Within r2SCAN+rVV10, the band of the O-H stretch of hydrogen-bonded OH bonded to Si (one mode per cell) at the reacting site after the step In-O-H* + HfCl4 → In-O-HfCl3* + HCl (earlier: InMe3 binds at O-H and loses Me as CH4, then H2O replaces the grafted group's Me with OH, releasing CH4 (twice)) on SiO$_{2}$(101) (α-cristobalite, 4.9 single silanols/nm²) (1.6 nm² cell) (remark: such values missed their lab check in r2SCAN+rVV10; the product may have lower forms; rough for a hydrogen-bonded group) is found to have an anharmonic wavenumber (Morse estimate) of 2965 cm-1.